According to r2SCAN, an O atom (bonded to 1 In and 2 Zn; 3.11 Å from the defect) at interstitial H (charge -1; as H on metal; nearest metals In at 1.8 Å, In at 2.1 Å, Zn at 2.9 Å, In at 3.4 Å and In at 3.5 Å) in underdense amorphous InGaZnO4 of density 5.53 g/cm³ (remark: not checked against measurements; a learned potential made the glass; usually not the lowest form at this charge; without the cell's charged background, about 0.2 eV higher per unit of positive charge; with the core hole its sign may differ) has an initial-state O 1s binding-energy shift (relative to its element's mean in the defect-free film) of -0.53 eV and an initial-state O 1s binding-energy shift (relative to the same atom without the defect) of -0.14 eV.